MACE-MPA-0+D3(BJ) (machine-learned potential) gives Ba2CdSeO6 [Fm-3m] a bulk elastic modulus of 104 GPa.
HSE06 gives cubic Sr2ScAuO6 [#225] a bulk elastic modulus of 161 GPa.
PBEsol gives hexagonal Ti2AgNiAl2 [#187] a bulk elastic modulus of 134 GPa.
PBEsol predicts that trigonal Cd3Hg3S4Te2 [#156] has a bulk elastic modulus of 52 GPa.